Computed values

* O vacancy in the near-interface region of amorphous SiO₂ on a single MoS₂ layer, 4.5 Å into the amorphous SiO2 from interface 1, total charge 0, reaction: Si-Si + a free H atom → Si• + H-Si, or a bridge of H: HISS (remark: one path at one site in one model; may include a change elsewhere in the stack; the start is hardly a minimum; not checked against measurements) initial-state energy referenced to the neutral site and a free hydrogen atom 0.13 eV
* vacant O site near the boundary between non-crystalline Al₂O₃ and non-crystalline SiO₂, 6.1 Å into the amorphous SiO2 from interface 1, total charge 0, reaction: among the atoms of Si-Si + a free H atom, a step that forms Si-H: RPBE (remark: one path at one site in one model; may include a change elsewhere in the stack; the start is hardly a minimum; not checked against measurements) initial-state energy referenced to the neutral site and a free hydrogen atom 0.09 eV
* regular Si-O bond near the interface of crystalline monoclinic HfO₂(001) on amorphous SiO₂, 0.6 Å into the amorphous SiO2 from interface 1, total charge 0, reaction: Si-O + a free H atom → Si• + H-O: LC-ωPBE (remark: one path at one site in one model; the bonds that change differ from those named; not checked against measurements) initial-state energy referenced to the neutral site and a free hydrogen atom 0.03 eV, final-state energy referenced to the neutral site and a free hydrogen atom 0.45 eV
* vacant O site near the boundary between non-crystalline La₂O₃ and non-crystalline SiO₂, 1.2 Å into the amorphous SiO2 from interface 1, total charge 0, reaction: Si-Si + a free H atom → Si• + H-Si, or a bridge of H: RPBE (remark: one path at one site in one model; may include a change elsewhere in the stack; the start is hardly a minimum; not checked against measurements) initial-state energy referenced to the neutral site and a free hydrogen atom -0.03 eV